Computed values

Compound, Symmetry, Theory, CBM effective mass [m0]
rhombohedral La3Au3Bi2SbH3, #146, r2SCAN meta-GGA, 0.66
RbCN, Pmmn, DFT (PBEsol), 1.16
orthorhombic Li2BeS2, #72, mBEEF, 0.88
tetragonal BeGeN2, #122, HLE16, 0.38